ferroelectric LiTaO3 (R3c), Hf substituting for Li, 1 in 8 | optB88-vdW | calculated widest gap near the Fermi level 3.391 eV | calculated gap between filled and empty levels 0.000 eV [measured: undoped LiTaO3 (R3c): band gap = 4.7 eV]
Pb7S4Se3 (P1, triclinic), Te_Se (site 2 of 3), substitution level 1/6 | PET-OMAD-S (machine-learned potential) | substitution energy 0.64 eV
IrCrHf2 (P4/mmm, tetragonal) | r²SCAN | bulk modulus 173 GPa
ordered Mg0.2Cd0.8O, (001)-oriented slab, film thickness ~9 Å | HSE06 (remark: doubtful: this k-mesh is coarse for a metal) | ionization potential 5.50 eV
GaInZn (P-1, triclinic) | SOGGA11 | volume 21.2 Å³ per atom
Zn3Hg2CdTe6 (Cm, monoclinic), V_Hg^{0} (site 2 of 2), relative to the pure elements, supercell of 36 atoms | PBEsol | defect formation energy 1.71 eV
Ag2CaSr2 (P4/mbm, tetragonal), La_Sr, substitution level 1/12 | HISS | density of states within about 0.4 eV of the Fermi level 0.607 states/eV per atom
ordered In0.5Ga0.5As0.5Sb0.5 (P3m1, trigonal), (11-20) face, t_film = 8.6 Å | optB88-vdW | electron affinity 3.88 eV
Ag2AuGeSe4 (I-4, tetragonal), Li_Ag (site 2 of 2), substitution level 1/8 | HSE06 | substitution energy -1.74 eV
ordered Cs0.5Rb0.5SbS2 (C2, monoclinic), (100) face, t_film = 15.8 Å | optPBE-vdW | ionization potential 4.53 eV
SnAu2Sb (R-3m, rhombohedral), (11-20) face, t_film = 8.1 Å | LDA | density of states within about 0.2 eV of the Fermi level 0.538 states/eV per atom
MgCd5S6 (R3), Sb substituting for S (site 4 of 4), 4.17% Sb | HSE06 | net spin moment of the cell 1 μB | largest spin moment on one atom 0.324 μB
Cu5Pt2Rh (I4/mmm, tetragonal) | r²SCAN+rVV10 | calculated band gap 0.00 eV
ordered CsSrP0.5As0.5 (P4mm, tetragonal), Si_As, dopant: Si, 25% | TPSS | net spin moment of the cell 1 μB
chalcopyrite Ga0.5Al0.5As, (110) face, t_film = 10.0 Å | HISS+SOC | electron affinity 4.20 eV
InCu4Pd7 (P-1, triclinic) | PBEsol | elastic Debye temperature 304.9 K